First-principles data

Q: What does r2SCAN with spin–orbit coupling give for K2ThSnTe4 (P2/m)?
A: The spin splitting of the valence band is 0.00 meV, the valence-band spin-splitting coefficient α is 0.00 eV Å, the conduction band spin-splitting energy is 0.00 meV and the conduction-band spin-splitting coefficient α is 0.00 eV Å.

Q: What does r2SCAN with spin–orbit coupling give for C2H12Cl6N6Sn (C2/c, No. 15)?
A: The spin splitting of the valence band is 0.00 meV, the valence-band spin-splitting coefficient α is 0.00 eV Å, the conduction band spin-splitting energy is 0.00 meV and the conduction-band spin-splitting coefficient α is 0.00 eV Å.

Task: estimate the r2SCAN with spin–orbit coupling result for AuRaO2 (C2/m, No. 12).
Answer: spin splitting of the valence band 0.00 meV, valence-band spin-splitting coefficient α 0.00 eV Å, conduction band spin-splitting energy 0.00 meV and conduction-band spin-splitting coefficient α 0.00 eV Å

Task: estimate the r2SCAN with spin–orbit coupling result for AlLi2Na3Si2O8 (Cmce, No. 64).
Answer: spin splitting of the valence band 0.00 meV, valence-band spin-splitting coefficient α 0.00 eV Å, conduction band spin-splitting energy 0.00 meV and conduction-band spin-splitting coefficient α 0.00 eV Å

Q: What does r2SCAN with spin–orbit coupling give for Zn3In2F8 (C2/m)?
A: The spin splitting of the valence band is 0.00 meV, the valence-band spin-splitting coefficient α is 0.00 eV Å, the conduction band spin-splitting energy is 0.00 meV and the conduction-band spin-splitting coefficient α is 0.00 eV Å.

Task: estimate the r2SCAN with spin–orbit coupling result for MnAlSi (I4mm).
Answer: spin splitting of the valence band 1 meV, valence-band spin-splitting coefficient α 0.07 eV Å and conduction band spin-splitting energy 25 meV

Task: estimate the r2SCAN with spin–orbit coupling result for P15H (P-1, No. 2).
Answer: spin splitting of the valence band 0.00 meV, valence-band spin-splitting coefficient α 0.00 eV Å, conduction band spin-splitting energy 0.00 meV and conduction-band spin-splitting coefficient α 0.00 eV Å

Task: estimate the r2SCAN with spin–orbit coupling result for C21H19N3O4 (P1, No. 1).
Answer: spin splitting of the valence band 0.00 meV and conduction band spin-splitting energy 0.00 meV

Task: estimate the r2SCAN with spin–orbit coupling result for ScTeBr (Pmmn, No. 59).
Answer: spin splitting of the valence band 0.00 meV, valence-band spin-splitting coefficient α 0.00 eV Å, conduction band spin-splitting energy 0.00 meV and conduction-band spin-splitting coefficient α 0.00 eV Å

Q: What does r2SCAN with spin–orbit coupling give for C18H10N2SSe (Pmn2_1, No. 31)?
A: The spin splitting of the valence band is 0.00 meV and the conduction band spin-splitting energy is 0.00 meV.

Q: What does r2SCAN with spin–orbit coupling give for C16H16Cl2N2O3 (P-1, No. 2)?
A: The spin splitting of the valence band is 0.00 meV, the valence-band spin-splitting coefficient α is 0.00 eV Å, the conduction band spin-splitting energy is 0.00 meV and the conduction-band spin-splitting coefficient α is 0.00 eV Å.

Q: What does r2SCAN with spin–orbit coupling give for C4H12AuN (P4/nmm)?
A: The spin splitting of the valence band is 0.00 meV, the valence-band spin-splitting coefficient α is 0.00 eV Å, the conduction band spin-splitting energy is 0.00 meV and the conduction-band spin-splitting coefficient α is 0.00 eV Å.

Q: What does r2SCAN with spin–orbit coupling give for C22H24N4O10 (P-1)?
A: The spin splitting of the valence band is 0.00 meV, the valence-band spin-splitting coefficient α is 0.00 eV Å, the conduction band spin-splitting energy is 0.00 meV and the conduction-band spin-splitting coefficient α is 0.00 eV Å.

Q: What does r2SCAN with spin–orbit coupling give for YSrF5 (C2/c, No. 15)?
A: The spin splitting of the valence band is 0.00 meV, the valence-band spin-splitting coefficient α is 0.00 eV Å, the conduction band spin-splitting energy is 0.00 meV and the conduction-band spin-splitting coefficient α is 0.00 eV Å.

Q: What does r2SCAN with spin–orbit coupling give for CaGeS2 (P21/m)?
A: The spin splitting of the valence band is 0.00 meV, the valence-band spin-splitting coefficient α is 0.00 eV Å, the conduction band spin-splitting energy is 0.00 meV and the conduction-band spin-splitting coefficient α is 0.00 eV Å.

Q: What does r2SCAN with spin–orbit coupling give for BaCN2 (R-3m, No. 166)?
A: The spin splitting of the valence band is 0.00 meV, the valence-band spin-splitting coefficient α is 0.00 eV Å, the conduction band spin-splitting energy is 0.00 meV and the conduction-band spin-splitting coefficient α is 0.00 eV Å.

Q: What does r2SCAN with spin–orbit coupling give for C6H11Cl5OZr (P-1, No. 2)?
A: The spin splitting of the valence band is 0.00 meV, the valence-band spin-splitting coefficient α is 0.00 eV Å, the conduction band spin-splitting energy is 0.00 meV and the conduction-band spin-splitting coefficient α is 0.00 eV Å.

Task: estimate the r2SCAN with spin–orbit coupling result for HfGa2Br4Cl2 (C2/m, No. 12).
Answer: spin splitting of the valence band 0.00 meV, valence-band spin-splitting coefficient α 0.00 eV Å, conduction band spin-splitting energy 0.00 meV and conduction-band spin-splitting coefficient α 0.00 eV Å

Task: estimate the r2SCAN with spin–orbit coupling result for SrHBr3 (Pna2_1, No. 33).
Answer: spin splitting of the valence band 7 meV, valence-band spin-splitting coefficient α 0.11 eV Å and conduction band spin-splitting energy 0.00 meV

Q: What does r2SCAN with spin–orbit coupling give for ZrAgRbSeS2 (P2_1/m, No. 11)?
A: The spin splitting of the valence band is 0.00 meV, the valence-band spin-splitting coefficient α is 0.00 eV Å, the conduction band spin-splitting energy is 0.00 meV and the conduction-band spin-splitting coefficient α is 0.00 eV Å.

Q: What does r2SCAN with spin–orbit coupling give for H (P63/mmc)?
A: The spin splitting of the valence band is 0.00 meV, the valence-band spin-splitting coefficient α is 0.00 eV Å, the conduction band spin-splitting energy is 0.00 meV and the conduction-band spin-splitting coefficient α is 0.00 eV Å.

Q: What does r2SCAN with spin–orbit coupling give for ordered Ge0.5Si0.5As0.5P0.5 (P3m1, No. 156)?
A: The spin splitting of the valence band is 0.00 meV, the valence-band spin-splitting coefficient α is 0.08 eV Å, the conduction band spin-splitting energy is 0.00 meV and the conduction-band spin-splitting coefficient α is 0.08 eV Å.

Q: What does r2SCAN with spin–orbit coupling give for Bi2Mg2Ba (Fddd, No. 70)?
A: The spin splitting of the valence band is 0.00 meV, the valence-band spin-splitting coefficient α is 0.00 eV Å, the conduction band spin-splitting energy is 0.00 meV and the conduction-band spin-splitting coefficient α is 0.00 eV Å.

Q: What does r2SCAN with spin–orbit coupling give for NaAtBr2 (R-3m, No. 166)?
A: The spin splitting of the valence band is 0.00 meV, the valence-band spin-splitting coefficient α is 0.00 eV Å, the conduction band spin-splitting energy is 0.00 meV and the conduction-band spin-splitting coefficient α is 0.00 eV Å.

Q: What does r2SCAN with spin–orbit coupling give for SbO2 (Pnna, No. 52)?
A: The spin splitting of the valence band is 0.00 meV, the valence-band spin-splitting coefficient α is 0.00 eV Å, the conduction band spin-splitting energy is 0.00 meV and the conduction-band spin-splitting coefficient α is 0.00 eV Å.

Task: estimate the r2SCAN with spin–orbit coupling result for cubic double perovskite NbAlSr2O6.
Answer: spin splitting of the valence band 0.00 meV, valence-band spin-splitting coefficient α 0.00 eV Å, conduction-band split-off energy 0.10 eV, conduction band spin-splitting energy 0.00 meV and conduction-band spin-splitting coefficient α 0.00 eV Å

Q: What does r2SCAN with spin–orbit coupling give for Ni3Ca2O8 (C2/m, No. 12)?
A: The spin splitting of the valence band is 0.00 meV, the valence-band spin-splitting coefficient α is 0.00 eV Å, the conduction band spin-splitting energy is 0.00 meV and the conduction-band spin-splitting coefficient α is 0.00 eV Å.

Task: estimate the r2SCAN with spin–orbit coupling result for C16H15FO4 (P-1, No. 2).
Answer: spin splitting of the valence band 0.00 meV, valence-band spin-splitting coefficient α 0.00 eV Å, conduction band spin-splitting energy 0.00 meV and conduction-band spin-splitting coefficient α 0.00 eV Å

Task: estimate the r2SCAN with spin–orbit coupling result for TiCu2Tl2Te4 (C222, No. 21).
Answer: spin splitting of the valence band 61 meV, valence-band spin-splitting coefficient α 0.47 eV Å and conduction band spin-splitting energy 280 meV

Task: estimate the r2SCAN with spin–orbit coupling result for Bi2Se2S (R3m, No. 160).
Answer: spin splitting of the valence band 41 meV, valence-band spin-splitting coefficient α 0.97 eV Å, conduction band spin-splitting energy 52 meV and conduction-band spin-splitting coefficient α 1.4 eV Å

Q: What does r2SCAN with spin–orbit coupling give for YRb3F6 (Fm-3m, No. 225)?
A: The spin splitting of the valence band is 0.00 meV, the valence-band spin-splitting coefficient α is 0.00 eV Å, the conduction band spin-splitting energy is 0.00 meV and the conduction-band spin-splitting coefficient α is 0.00 eV Å.

Task: estimate the r2SCAN with spin–orbit coupling result for C20H24N6NiO4 (P-1).
Answer: spin splitting of the valence band 0.00 meV, valence-band spin-splitting coefficient α 0.00 eV Å, conduction band spin-splitting energy 0.00 meV and conduction-band spin-splitting coefficient α 0.00 eV Å